crystal, symmetry, method, net magnetization [μB per atom]
TlCuThSe3, Cmcm, r2SCAN+rVV10, 0.0
LaRh2As2, P4/nmm, PBE, 0.0
ZrP2S6, P42/m, vdW-DF3-opt2, 0.0
Bi2NF3, P-4m2, r2SCAN+rVV10, 0.0
LaSi, Cmcm, r2SCAN, 0.0
ThAuPb, F-43m, r2SCAN, 0.0
YAuS2, P63/mmc, r2SCAN+rVV10, 0.0
tetragonal GeS2, I-42d, r2SCAN+rVV10, 0.0
ZrGeSb, I4/mmm, r2SCAN+rVV10, 0.0
Cs2PtF6, Fm-3m, PBE0, 0.0
B2 PdBe, -, PBE, 0.0
NaNiCoO4, P2/m, r2SCAN, 0.0
KPF6, R-3, r2SCAN, 0.0
Ta3Nb2Sn2Te2, Cm, PBE, 0.0
SrAg2S2, I41/amd, r2SCAN+rVV10, 0.0
ScWO4F, C2/c, r2SCAN, 0.0